Calculated properties

Ag2MgF4 (I4/mmm) by r2SCAN => mean Bader charge (Ag) 0.79 e, mean Bader charge (Mg) 1.79 e, mean Bader charge (F) -0.84 e
NaCaNbO4 (Cmcm) by r2SCAN => mean Bader charge (Na) 0.88 e, mean Bader charge (Ca) 1.63 e, mean Bader charge (Nb) 2.65 e, mean Bader charge (O) -1.29 e
RbLiCu2Cl4 (I222) by r2SCAN+rVV10 => mean Bader charge (Rb) 0.86 e, mean Bader charge (Li) 0.90 e, mean Bader charge (Cu) 0.55 e, mean Bader charge (Cl) -0.72 e
Sr3MgIr8 (R3m) by r2SCAN => mean Bader charge (Sr) 1.32 e, mean Bader charge (Mg) 1.65 e, mean Bader charge (Ir) -0.70 e
C22H24Cl2Cu2F2N4O12 (P-1) by r2SCAN+rVV10 => mean Bader charge (N) -1.27 e, mean Bader charge (H) 0.14 e, mean Bader charge (Cu) 1.16 e, mean Bader charge (C) 0.34 e, mean Bader charge (O) -1.10 e, mean Bader charge (Cl) 3.30 e
Rb3Ag2CeCl9 (P-3m1) by r2SCAN+rVV10 => mean Bader charge (Rb) 0.89 e, mean Bader charge (Ag) 0.67 e, mean Bader charge (Ce) 2.15 e, mean Bader charge (Cl) -0.69 e
Cs2KFe(CN)6 (P21/c) by r2SCAN => mean Bader charge (Cs) 0.91 e, mean Bader charge (K) 0.89 e, mean Bader charge (Fe) 1.22 e, mean Bader charge (C) 0.81 e, mean Bader charge (N) -1.47 e
TlLu2F7 (Cmmm) by r2SCAN => mean Bader charge (Tl) 0.91 e, mean Bader charge (Lu) 2.37 e, mean Bader charge (F) -0.81 e
Cd2SiO4 (Fddd) by r2SCAN => mean Bader charge (Cd) 1.36 e, mean Bader charge (Si) 3.30 e, mean Bader charge (O) -1.50 e
Na2PtH8 (C2/m) by r2SCAN => mean Bader charge (Na) 0.88 e, mean Bader charge (Pt) -0.01 e, mean Bader charge (H) -0.22 e
MnFe2ZnC (P4/mmm) by r2SCAN => mean Bader charge (Mn) 0.75 e, mean Bader charge (Fe) 0.47 e, mean Bader charge (Zn) -0.12 e, mean Bader charge (C) -1.57 e
MoMnP (P21/m) by r2SCAN => mean Bader charge (Mo) 0.72 e, mean Bader charge (Mn) 0.47 e, mean Bader charge (P) -1.19 e
Y2TaMnSi2 (P-4m2) by r2SCAN => mean Bader charge (Y) 1.50 e, mean Bader charge (Ta) 0.61 e, mean Bader charge (Mn) 0.07 e, mean Bader charge (Si) -1.84 e
VW2Mo (P4/mmm) by r2SCAN => mean Bader charge (V) 0.81 e, mean Bader charge (W) -0.38 e, mean Bader charge (Mo) -0.05 e
Co5CrO12 (P-1) by r2SCAN+U+rVV10 => mean Bader charge (Co) 1.68 e, mean Bader charge (Cr) 2.10 e, mean Bader charge (O) -0.88 e
LaCoSn3 (I4mm) by r2SCAN => mean Bader charge (La) 1.46 e, mean Bader charge (Co) -0.59 e, mean Bader charge (Sn) -0.29 e
Sr2Sn(OH)8 (P21/c) by r2SCAN+rVV10 => mean Bader charge (Sr) 1.67 e, mean Bader charge (Sn) 2.58 e, mean Bader charge (O) -1.32 e, mean Bader charge (H) 0.58 e
BaPdAl3 (Cmcm) by r2SCAN => mean Bader charge (Ba) 1.16 e, mean Bader charge (Pd) -2.11 e, mean Bader charge (Al) 0.31 e
La2RuRh3Ge4 (P-4m2) by r2SCAN => mean Bader charge (La) 1.58 e, mean Bader charge (Ru) -0.55 e, mean Bader charge (Rh) -0.66 e, mean Bader charge (Ge) -0.16 e
CrMn3Co4 (I4/mmm) by r2SCAN => mean Bader charge (Cr) 0.68 e, mean Bader charge (Mn) 0.43 e, mean Bader charge (Co) -0.50 e
CsRbCu2ZrSe4 (P2) by r2SCAN+rVV10 => mean Bader charge (Cs) 0.77 e, mean Bader charge (Rb) 0.81 e, mean Bader charge (Cu) 0.31 e, mean Bader charge (Zr) 1.81 e, mean Bader charge (Se) -1.00 e
Nb2Te (P4/nmm) by r2SCAN+rVV10 => mean Bader charge (Nb) 0.36 e, mean Bader charge (Te) -0.72 e
BaZnGeO4 (P63) by r2SCAN => mean Bader charge (Ba) 1.65 e, mean Bader charge (Zn) 1.31 e, mean Bader charge (Ge) 2.42 e, mean Bader charge (O) -1.35 e
Sc4Rh2In5 (P2/m) by r2SCAN => mean Bader charge (Sc) 1.50 e, mean Bader charge (Rh) -1.62 e, mean Bader charge (In) -0.55 e
C20H18N2O8 (P-1) by r2SCAN+rVV10 => mean Bader charge (C) 0.43 e, mean Bader charge (H) 0.23 e, mean Bader charge (O) -1.25 e, mean Bader charge (N) -1.37 e
Na3ReCl7 (Cm) by r2SCAN+rVV10 => mean Bader charge (Na) 0.89 e, mean Bader charge (Re) 1.83 e, mean Bader charge (Cl) -0.64 e
TiNb2Mo6 (P-1) by r2SCAN => mean Bader charge (Ti) 1.13 e, mean Bader charge (Nb) 0.46 e, mean Bader charge (Mo) -0.34 e
KMnP (P4/nmm) by r2SCAN+rVV10 => mean Bader charge (K) 0.73 e, mean Bader charge (Mn) 0.85 e, mean Bader charge (P) -1.58 e
La2Rh5Ga2Sn (P4/mbm) by r2SCAN => mean Bader charge (La) 1.48 e, mean Bader charge (Rh) -0.75 e, mean Bader charge (Ga) 0.25 e, mean Bader charge (Sn) 0.30 e
Ba2Rh5Sb4 (Fmmm) by r2SCAN => mean Bader charge (Ba) 1.31 e, mean Bader charge (Rh) -0.62 e, mean Bader charge (Sb) 0.12 e
RbNiThS3 (Cmcm) by r2SCAN+rVV10 => mean Bader charge (Rb) 0.82 e, mean Bader charge (Ni) 0.47 e, mean Bader charge (Th) 2.29 e, mean Bader charge (S) -1.20 e
Cs4ScNp3S8 (R-3m) by r2SCAN+rVV10 => mean Bader charge (Cs) 0.78 e, mean Bader charge (Sc) 1.89 e, mean Bader charge (Np) 1.88 e, mean Bader charge (S) -1.33 e